Calculated properties

isolated slab with 6 metal-atom layers built from bulk ferroelectric Pca21 HfO2 in the (001) orientation, polar axis c, 1×2 cell, with 2 × (OH⁻ added on the positive face and H⁺ added on the negative face), doped with 2 N for O and 1 O vacancy per 52 Å² cell, dopants in the outermost cation layer at the polarization's negative face by r2SCAN+rVV10 (remark: not checked against measurements) → shortest distance from O vacancy to N 2.43 Å, closest N···N contact distance 3.30 Å, average change in the vectors between bonded atoms far from any dopant 0.01 Å